First-principles data

Compound, Symmetry, System, Method, Remark, Result
Pb2STe(11-20) surface, P3m1, t_film = 4.3 Å, DFT-PBEsol, -, mean distance to the nearest neighbour 2.783 Å; distance between the film's outermost nuclei 2.471 Å; shortest distance between two atoms 2.701 Å
TiTaSi4(110) surface, C2/m, t_film = 10.3 Å, DFT-PBE, -, mean distance to the nearest neighbour 2.487 Å; distance between the film's outermost nuclei 9.152 Å; shortest distance between two atoms 2.383 Å
B2 rubidium iodide(110) surface, -, t_film = 18.5 Å, DFT-PBEsol, -, mean distance to the nearest neighbour 3.743 Å; distance between the film's outermost nuclei 15.45 Å; shortest distance between two atoms 3.699 Å
B8C4Te3Se, -, 2D form, DFT-PBEsol, -, mean distance to the nearest neighbour 1.778 Å; height between the outermost atoms 3.117 Å; lattice constant a 6.034 Å; mean distance from Te to its 3 nearest neighbours 2.229 Å; mean distance from Se to its 3 nearest neighbours 1.991 Å
PbFCl-type praseodymium oxychloride(100) surface, P4/nmm, t_film = 4.0 Å, DFT-PBE, -, mean distance to the nearest neighbour 2.465 Å; distance between the film's outermost nuclei 3.105 Å; shortest distance between two atoms 2.224 Å
Li2ZnSi3(11-20) surface, P3m1, t_film = 6.1 Å, DFT-PBE, -, mean distance to the nearest neighbour 2.501 Å; distance between the film's outermost nuclei 4.466 Å; shortest distance between two atoms 2.339 Å
tetragonal zirconium dioxide(100) surface, -, t_film = 10.8 Å, DFT-PBEsol, -, mean distance to the nearest neighbour 2.030 Å; distance between the film's outermost nuclei 9.408 Å; shortest distance between two atoms 1.998 Å
Ce2Al2GeSi(010) surface, Imm2, t_film = 4.2 Å, DFT-PBE, -, mean distance to the nearest neighbour 2.651 Å; distance between the film's outermost nuclei 2.610 Å; shortest distance between two atoms 2.462 Å
chromium trichloride, P3212, "2D form, 1L nanosheet", rev-vdW-DF2, -, mean distance to the nearest neighbour 2.342 Å; height between the outermost atoms 2.669 Å; lattice constant a 5.952 Å
TiP-type ZrAs, P63/mmc, "(11-20) surface, 3.8 Å film", DFT-PBEsol, -, mean distance to the nearest neighbour 2.620 Å; distance between the film's outermost nuclei 2.551 Å; shortest distance between two atoms 2.620 Å
Al5P2As2Sb(010) surface, Imm2, t_film = 8.1 Å, DFT (r2SCAN), -, mean distance to the nearest neighbour 2.408 Å; distance between the film's outermost nuclei 6.911 Å; shortest distance between two atoms 2.328 Å
RhMnS4(010) surface, P21/c, t_film = 8.2 Å, DFT-PBEsol, doubtful, mean distance to the nearest neighbour 2.198 Å; distance between the film's outermost nuclei 6.742 Å; shortest distance between two atoms 2.127 Å